Calculated properties

We ran DFT (LDA) on a Ge-for-Al substitution in purple plague (AuAl2) [Fm-3m] (1 in 16) (remark: doubtful: it includes the strain energy of another functional's geometry) and found that its substitution energy is 0.86 eV. When a Mn-for-Ir substitution in Sr2CaLaIr [P4/mmm] (1 in 6) is calculated with vdW-DF-C09 (remark: doubtful: it includes the strain energy of another functional's geometry), the substitution energy is 3.05 eV.